O-site Cl next to Ga-site Zn in beta-Ga$_2$O$_3$ (charge +1, spin 1/2, on the Ga site with 4 O at a mean 1.84 Å and the O site with 3 Ga at a mean 1.91 Å, about C1 symmetry, nucleus: Ga with 4 O at 1.82 to 1.90 Å, 1.9 Å from the atom with the most spin) was studied in DFT-HSE06 (remark: the isotropic part lacks core polarization), where its isotropic ⁶⁹Ga hyperfine coupling a equals -56.9 MHz and its axial ⁶⁹Ga hyperfine coupling b (A∥ = a + 2b) equals -0.87 MHz. Mn on Ga's site next to a vacancy of Ga in wurtzite GaN [P63mc] (charge 0, spin 5/2, about Cs symmetry, nucleus: Ga with 4 N at 1.92 to 1.95 Å, 5.54 Å from the atom with the most spin, mean of 2 alike) was studied in PBEsol on HSE06 geometries (remark: may be spin-contaminated; not a gapped ground state in this method; the isotropic part lacks core polarization), where its isotropic ⁶⁹Ga hyperfine coupling a equals -16.5 MHz and its axial ⁶⁹Ga hyperfine coupling b (A∥ = a + 2b) equals -0.28 MHz.